DFT results

r²SCAN predicts that Ti5N6 (Cmmm) has a bulk elastic modulus of 264 GPa.
r2SCAN+rVV10 gives Na2SnGeP2 (Pmc21) a bulk elastic modulus of 40 GPa.